First-principles data

Hf-Co-In compound Hf$_{3}$Co$_{2}$In$_{3}$ (space group P-62m); r2SCAN; small-sphere absorption in water over the 400–700 nm range: 12 μm²/μm³; small-sphere absorption in water over the 700–1350 nm range: 4.2 μm²/μm³
BNZr$_{3}$ (space group Cmcm); r2SCAN; small-sphere absorption in water over the 400–700 nm range: 16 μm²/μm³; small-sphere absorption in water over the 700–1350 nm range: 6.6 μm²/μm³
Cu3Ag (space group C2/m); r2SCAN; small-sphere absorption in water over the 400–700 nm range: 31 μm²/μm³; small-sphere absorption in water over the 700–1350 nm range: 0.75 μm²/μm³
Ca2RhB (space group R3m); r²SCAN+rVV10; small-sphere absorption in water over the 400–700 nm range: 30 μm²/μm³; small-sphere absorption in water over the 700–1350 nm range: 8.3 μm²/μm³
Ba2Pt6InAs (space group R-3m); r2SCAN; small-sphere absorption in water over the 400–700 nm range: 17 μm²/μm³; small-sphere absorption in water over the 700–1350 nm range: 5.7 μm²/μm³
zirconium vanadium carbide Zr$_{2}$V$_{2}$C$_{3}$ (space group C2/m); r2SCAN; small-sphere absorption in water over the 400–700 nm range: 16 μm²/μm³; small-sphere absorption in water over the 700–1350 nm range: 5.7 μm²/μm³
Y-Ru-Ga compound YRu$_{2}$Ga$_{3}$ (space group Cmcm); r2SCAN; small-sphere absorption in water over the 400–700 nm range: 23 μm²/μm³; small-sphere absorption in water over the 700–1350 nm range: 5.9 μm²/μm³
La-Ru-Ga compound LaRuGa$_{5}$ (space group P4/mmm); r2SCAN; small-sphere absorption in water over the 400–700 nm range: 15 μm²/μm³; small-sphere absorption in water over the 700–1350 nm range: 5.5 μm²/μm³